At the r²SCAN level, BaF2 [Fm-3m] (fluorite-type structure, in shear on (111) along [11-2], other stresses relaxed) shows a d(F–F) (most elongated F–F bond, shear strain γ = 17.5%) of 3.268 Å, a d(F–F) (most elongated F–F bond, shear strain γ = 21%) of 3.298 Å and a d(F–F) (most elongated F–F bond, shear strain γ = 24.5%) of 3.326 Å.